Computed values

CdHg4Se2Te3 (F222), Bi substituting for Te (next to 4 Hg), 1 in 9 | DFT (r2SCAN) | calculated highest occupied to lowest unoccupied eigenvalue gap 0.000 eV
BaAu2SiS2Se2 (P21212, No. 18) | hybrid DFT (HSE06) | calculated electronic band gap 1.84 eV
Zr2TaSe5Te (P1, No. 1) | HSE06+D3(BJ) | electronic density of states near the Fermi level (within about 0.4 eV) 0.267 states/eV per atom
SrAgAl6 (P4/mmm), neutral Al vacancy (5-fold site), 32-atom cell, from the pure elements | rSCAN (remark: doubtful: it includes the strain energy of another functional's geometry) | formation energy 1.29 eV
TaPd (P4/nmm), W substituting for Ta, 1 in 16 | DFT (LDA) | electronic density of states near the Fermi level (within about 0.4 eV) 0.682 states/eV per atom
TaVSi (P4/nmm) | DFT-PBEsol (remark: without LO-TO splitting) | highest phonon wavenumber at q = 0 (without LO–TO splitting) 429 cm^-1
Ti2SnO6 (P-31m, No. 162), (10-10) face, 13.0 Å film | hybrid DFT (HSE06) | ionization potential 7.58 eV
BaO6Br2 (C2/c, No. 15), neutral missing Ba atom, 36-atom cell, from the pure elements | DFT (r2SCAN) | formation energy 12.54 eV